First-principles data

KLuO2 (R-3m) / r²SCAN / magnetic moment: 0.00 μB/atom